Calculated properties

| Crystal | Symmetry | Theory | Specific surface energy [J m-2] |
|---|---|---|---|
| tetragonal Ti4VNi2Cu(110) | P4/mmm, no. 123 | r2SCAN | 1.97 |